compound & symmetry & theory & anisotropic Migdal–Eliashberg critical temperature Tc calculated with r²SCAN [K] \\
\hline
Zn₃RuHo₂ & R-3m, no. 166 & anisotropic Eliashberg theory in r2SCAN & 0.6 \\
Sc5Se6 & C2/m & anisotropic Eliashberg theory in r2SCAN & 0.3 \\
Sc5TiN6 & C2/m & anisotropic Eliashberg theory in r2SCAN & 0.0 \\
HgLa₄Te₃ & Cmmm, no. 65 & anisotropic Eliashberg theory in r2SCAN & 0.0 \\
SnZr₂N & P6₃/mmc, no. 194 & anisotropic Eliashberg theory in r2SCAN & 2.4 \\
Ti₂HfN₃ & Immm, no. 71 & anisotropic Eliashberg theory in r2SCAN & 11.4 \\
AlTi₃C₂ & P6₃/mmc, no. 194 & anisotropic Eliashberg theory in r2SCAN & 0.0 \\
Nd₃B₂N₃ & Cmmm, no. 65 & anisotropic Eliashberg theory in r2SCAN & 11.2 \\